Calculated properties

[HSE06 + SOC] PbBi4Te7 in P-3m1, electrons: maximum power factor divided by relaxation time at room temperature = 3.8 ×10¹⁰ W/(m K² s), maximum power factor divided by relaxation time at 600 K = 10 ×10¹⁰ W/(m K² s)